Computed values

GFN1-xTB (tight binding) gives an ultrathin sheet of B2PN (-3% in-plane biaxial strain) (remark: without LO-TO splitting) a maximum zone-center phonon frequency (no LO-TO splitting) of 1344 cm⁻¹.